Simulation summary

Task: estimate the r2SCAN+rVV10 result for an m-HfO2 (010) slab in vacuum (P21/c, 6 cation layers) (added O coverage of 1 per 26 Å² on each face, bound as peroxide) (remark: not checked against measurements).
Answer: mean nearest-neighbor cation–anion distance in cation layer 1 from the surface (two-face average) 2.130 Å, mean nearest-neighbor cation–anion distance in cation layer 2 from the surface (two-face average) 2.132 Å and mean nearest-neighbor cation–anion distance in cation layer 3 from the surface (two-face average) 2.118 Å

Q: What does r2SCAN+rVV10 give for an m-Hf0.5Zr0.5O2 (-101) slab in vacuum (P21/c, 8 cation layers) (Hf/Zr in alternate layers, double-sided adsorption, 1 HCl per side, cell area 35 Å²) (remark: not checked against measurements)?
A: The mean nearest-neighbor cation–anion distance in cation layer 1 from the surface (two-face average) is 2.138 Å, the mean nearest-neighbor cation–anion distance in cation layer 2 from the surface (two-face average) is 2.133 Å, the mean nearest-neighbor cation–anion distance in cation layer 3 from the surface (two-face average) is 2.135 Å and the mean nearest-neighbor cation–anion distance in cation layer 4 from the surface (two-face average) is 2.134 Å.

Task: estimate the r2SCAN+rVV10 result for a free-standing (010) film of 4 cation layers cut from polar orthorhombic (Pca21) ZrO2 (polar axis c, in-plane lattice relaxed, with areas as cut, bare) (remark: not checked against measurements).
Answer: mean nearest-neighbor cation–anion distance in cation layer 1 from the surface (two-face average) 2.087 Å and mean nearest-neighbor cation–anion distance in cation layer 2 from the surface (two-face average) 2.153 Å